DFT (PBEsol) gives BaCaZnSb2 (Cmc21) a volume of 30.3 Å³ per atom.
DFT (r2SCAN) predicts that K2TiRuF6 (Fm-3m) (remark: doubtful) has a volume of 15.7 Å³ per atom.
DFT (r2SCAN) gives ScMnCo4 (F-43m) a volume of 13.0 Å³ per atom.
DFT (LDA) predicts that RbMgBi (P4/nmm) (under biaxial strain of -0.75% in the (110) plane) has an energy relative to the unstrained cell of 0.613 meV/atom and a mean in-plane stress, positive in tension of -0.400 GPa.
hybrid DFT (HSE06) predicts that NbAl (P21/m) (on the lattice of VAl) has a density of states within about 0.2 eV of the Fermi level of 0.376 states/eV per atom and a mean Fermi velocity of 5.710 10⁵ m/s.
HISS gives zinc aluminum selenide (ZnAl2Se4) (I-42m) (under biaxial strain of -1% in the (110) plane) (remark: without LO-TO splitting) a highest zone-center phonon of 425 cm⁻¹.
BEEF-vdW predicts that ReB2 (R-3m) (+0.8% biaxial strain in the (10-10) plane) has a density of states within about 0.2 eV of the Fermi level of 0.308 states/eV per atom, an energy relative to the unstrained cell of 2.390 meV/atom and a mean in-plane stress, positive in tension of 5.331 GPa.
DFT (PBEsol) gives Zr4NiRu (I422) a volume of 18.6 Å³ per atom.